Q: What does rev-vdW-DF2//r2SCAN+rVV10 give for EtOH adsorbed on α-cristobalite SiO2(101) with 2.4 OSiMe3 and 2.4 OH per nm² (0.61 intact molecules per nm²) (remark: not checked against measurements; one of several forms of this termination)?
A: The adsorption energy (negative if bound) is -0.74 eV.

Task: estimate the r2SCAN+rVV10 result for Mo(CO)6/Si(100)-p(2×2), clean surface with buckled dimers (0.85 intact molecules per nm²) (remark: this method missed its lab check; at best metastable, as a reacted form is lower in r2SCAN+rVV10).
Answer: adsorption energy (negative if bound) -0.68 eV

Task: estimate the rev-vdW-DF2//r2SCAN+rVV10 result for BCl3 on hydroxylated α-Al2O3(0001) with 15.3 bridging OH per nm² (0.73 intact molecules per nm²) (remark: not checked against measurements; a bond of the surface opens).
Answer: adsorption energy (negative if bound) -1.41 eV